RPBE//r²SCAN+rVV10 gives the ligand transfer F* + AlCl2(CH3) → Cl* + AlFCl(CH3), which hands Cl to a top Hf atom (originally bonded to 6 F) on HfF4(100) surface (simulation cell with a 1.52 nm² cross-section parallel to the surface) (remark: not checked against measurements) an adsorption energy before reaction (negative if bound) of -0.03 eV, a reaction energy at infinite separation of both reactants and products of 0.13 eV, a reaction energy with products still adsorbed, relative to the separated reactants of -0.08 eV and a product desorption energy of 0.21 eV.
HSE06-D3(BJ)//r²SCAN+rVV10 predicts that the etch step (*Ge)Ge(OH)3 + H2O(g) → *GeH + Ge(OH)4(g) (H2O breaking the last Ge-Ge back bond; once the site has reacted with 2 H2O) on (111)-oriented germanium in which every top surface atom carries one H atom (computational cell spanning 1.25 nm² in the surface plane) (remark: not checked against measurements) has a reactant adsorption energy (negative if bound) of -0.47 eV.
ωB97M-V//r²SCAN+rVV10 predicts that the ligand transfer F* + Hhfac → hfac* + HF, which hands hfac to a top Si atom (originally bonded to 3 N and 1 F) on β-Si3N4(0001) with 6.0 F and 6.0 NH per nm² (1.50 nm² cell) (remark: not checked against measurements) has an adsorption energy before reaction (negative if bound) of -0.64 eV, a reaction energy with products still adsorbed, relative to the separated reactants of 0.28 eV and an energy change of reaction at infinite separation of reactants and products, using the lowest-energy form of the surface found of 0.47 eV.
r²SCAN+rVV10 gives the reaction Zn(C2H5)2(g) → ZnC2H5* + C2H5* (dissociative adsorption; ZnC2H5 goes to the Al adatom and C2H5 to the Al rest atom) at an adatom and the nearest rest atom (bare Al and bare Al) on AlN(0001)-2x2 (clean, with Al adatoms) (calculated in a cell of 1.00 square nanometers) (remark: not checked against measurements) a reactant adsorption energy (negative if bound) of -0.92 eV and a ΔE_rxn (separated reactants → product) of -2.17 eV.
rev-vdW-DF2//r²SCAN+rVV10 predicts that the reaction GaCl(g) + H* → GaHCl* (insertion in a surface bond) at a surface N atom on H-terminated GaN(000-1) (75% H coverage of the top-layer atoms, lateral cell area 1.05 nm²) (remark: not checked against measurements) has an adsorption energy before reaction (negative if bound) of -1.31 eV and a ΔE_rxn from the separated reactants to the product of -0.57 eV.
HSE06-D3(BJ)//r²SCAN+rVV10 with a ωB97M-V cluster correction predicts that the etch step H2O2(g) → H2O (near the surface, with no covalent bond to it) + O (on the site's own Si and its neighbour Si), with the surface's Si-Si parted (the first reaction of H2O2 near the Si-Si back bond of (*Si)(*SiH)SiF2; once the site has reacted with 1 HF) on (110)-oriented silicon in which every top surface atom carries one H atom (computational cell spanning 1.25 nm² in the surface plane) (remark: not checked against measurements) has a reactant adsorption energy (negative if bound) of -0.31 eV and a reaction energy ΔEr (product relative to isolated reactants) of -5.74 eV.
HSE06-D3(BJ)//r²SCAN+rVV10 with a CCSD(T) cluster correction gives the etch step (*O)SiF3 + HCl(g) → *OH + SiClF3(g) (HCl breaking the last Si-O back bond; once the site has reacted with 2 HF) on amorphous SiO2 with 1.4 × 10¹⁴ free OH groups/cm² (scission of the 1.59 Å bond at the Si with starting bonds Si-F 1.56, 1.57, 1.58 Å and Si-O 1.59 Å, in-plane cell area 1.45 nm²) (remark: not checked against measurements; one patch of a glass that a learned potential made; one site of one small amorphous model; the surface is metastable, as it has a lower form) a reactant adsorption energy (negative if bound) of -0.37 eV, an energy of reaction for infinitely separated reactants and products of 0.69 eV, a relative energy of the adsorbed product state (separated reactants = 0) of 0.17 eV and a desorption energy of the gas-phase product of 0.51 eV.
r²SCAN+rVV10 gives the reaction O-AlMe(OiPr)* + O3 → O-Al(OiPr)(OOOMe)* (oxidant's insertion; following O-H* + AlMe2(OiPr) → O-AlMe(OiPr)* + CH4; the grafted Al is bonded to one O and one OH of the surface) on α-Al2O3(0001), hydroxylated, 15.3 bridging OH groups/nm² (cell cross-section 1.37 nm² parallel to the surface) (remark: not checked against measurements) an adsorption energy before reaction (negative if bound) of -0.47 eV.
RPBE//r²SCAN+rVV10 predicts that the ligand transfer F* + Hacac → acac* + HF, which hands acac to a top Sr atom (originally bonded to 7 F) on SrF2(111) surface (simulation cell with a 1.29 nm² cross-section parallel to the surface) (remark: not checked against measurements) has an adsorption energy before reaction (negative if bound) of 0.10 eV, a reaction energy at infinite separation of both reactants and products of 1.18 eV, a reaction energy with products still adsorbed, relative to the separated reactants of 0.98 eV and a product desorption energy of 0.19 eV.
RPBE//r²SCAN+rVV10 predicts that the reaction OH* + N2H4 → NHNH2* + H2O (surface group's replacement) on hydroxylated anatase-phase TiO2 (001), terminal OH site density 4.7 per nm² (cell cross-section 1.28 nm² parallel to the surface) (remark: not checked against measurements) has an adsorption energy before reaction (negative if bound) of 0.23 eV, an E_rxn (separated products vs. separated reactants) of 0.68 eV, an energy of the separated products relative to the separated reactants, at the best site found of 0.30 eV, an energy change from separated reactants to products still adsorbed on the surface of 0.95 eV and a desorption energy of the gaseous product of -0.27 eV.
r²SCAN+rVV10 gives the reaction Sb(CH3)3(g) → Sb(CH3)2* + CH3* (dissociative adsorption; Sb(CH3)2 goes to the As atom and CH3 to the In atom) at two bonded surface atoms (bare In and bare As) on clean (110) face of InAs (cell cross-section 1.57 nm² parallel to the surface) (remark: not checked against measurements) an adsorption energy before reaction (negative if bound) of -1.03 eV and a ΔE_rxn from the separated reactants to the product of -1.04 eV.
r²SCAN+rVV10 predicts that the etch step (*C)3CH + H(g) → (*C)2CH2 + *C• (H• breaking the C-C back bond) on diamond(111):H at one monolayer, one H bonded to each outermost C atom (computational cell spanning 0.88 nm² in the surface plane) (remark: not checked against measurements) has a reactant adsorption energy (negative if bound) of -0.12 eV and a reaction energy ΔEr (product relative to isolated reactants) of 1.48 eV.
RPBE//r²SCAN+rVV10 predicts that the reaction SnCl2(g) → SnCl2* (addition to dangling bonds; the Sn atom bridges the two sites) at the two atoms of one dimer (bare Ge and bare Ge) on otherwise Cl-covered Si(001)-2×1 (2.36 nm² cell) (remark: not checked against measurements; one of the step's bonds has already formed) has a reactant adsorption energy (negative if bound) of -0.01 eV.
HSE06-D3(BJ)//r²SCAN+rVV10 gives the ligand transfer F* + BBr3 → Br* + BFBr2, which hands Br to a top Al atom (originally bonded to 4 F and 2 O) on amorphous AlOF (1.39 nm² cell) (remark: not checked against measurements; one site of one small amorphous model; the starting site has a lower form) an adsorption energy before reaction (negative if bound) of -0.72 eV, a reaction energy at infinite separation of both reactants and products of -0.44 eV and a reaction energy with products still adsorbed, relative to the separated reactants of 0.00 eV.
HSE06-D3(BJ)//r²SCAN+rVV10 predicts that the ligand transfer F* + Zn(acac)2 → acac* + ZnF(acac), which hands acac to the added Al atom (originally bonded to 5 F) on α-AlF3(01-12) decorated with a single added AlF3 unit (simulation cell with a 1.92 nm² cross-section parallel to the surface) (remark: not checked against measurements) has an adsorption energy before reaction (negative if bound) of -2.13 eV and an energy change of reaction at infinite separation of reactants and products, using the lowest-energy form of the surface found of -0.13 eV.
HSE06-D3(BJ)//r²SCAN+rVV10 predicts that the etch step (*N)(*O)2SiF + HF(g) → (*O)2SiF2 + *NH (HF breaking the Si-N back bond, with a neighbouring group of the surface as the proton's relay) on amorphous Si2N2O surface with 1.7 NH2/nm², 3.4 OH/nm² and 3.4 NH/nm² (at the Si initially bonded to F (1.59 Å), O (1.62 Å), O (1.62 Å) and N (1.70 Å), breaking its 1.70 Å bond, 1.18 nm² cell) (remark: not checked against measurements; one patch of a glass that a learned potential made; one site of one small amorphous model; the surface is metastable, as it has a lower form) has a reactant adsorption energy (negative if bound) of -0.76 eV.